Calculated properties

r2SCAN on HSE06 geometries run on β-Si₃N₄, silicon vacancy complexed with an oxygen interstitial defect, spin-1/2 center with charge +3 and roughly C1 symmetry finished: net spin on all the N atoms = 0.89 electrons, net spin on all the O atoms = 0.06 electrons, net spin on all the Si atoms = 0.05 electrons